Calculations on an In atom (with a share of the trapped electrons; neighbours O at 2.10, 2.24 and 2.34 Å; nearest metal Zn at 2.96 Å; 3.68 Å from the defect) at interstitial H (charge -1; as a hydroxyl; nearest metals Zn at 2.4 Å, Zn at 2.4 Å, In at 2.6 Å, In at 2.7 Å and In at 2.9 Å) in amorphous In-Ga-Zn oxide (In:Ga:Zn = 3:1:2) with LAK on r2SCAN geometries (remark: such values missed their lab check, which had only other elements; a learned potential made the glass; the structure isn't a minimum in HSE06; it may ionize in a larger cell; metals trap two of the electrons, and in HSE06 such forms are almost never as stable as charge +1; includes a lasting rearrangement of the glass) yield a quadrupole coupling C_Q of ¹¹⁵In of 308 MHz and a field-gradient asymmetry η of 0.63.